Simulation summary

* rhombohedral RbLaSe<sub>2</sub>(10-14) grown on orthorhombic AlInN<sub>2</sub>(100) [wurtzite (11-20)]: r2SCAN+rVV10 ideal work of separation 0.90 J/m2, minimum distance across the interface d<sub>min</sub> 2.45 Å, dipole potential step across the interface -0.56 eV
* tetragonal CuAlTe<sub>2</sub>(001) grown on cubic CdS(100), fit 2: r2SCAN+rVV10 work of separation W<sub>sep</sub> 2.00 J/m2, closest atomic contact across the interface 2.28 Å, potential energy step across the interfacial dipole layer -0.32 eV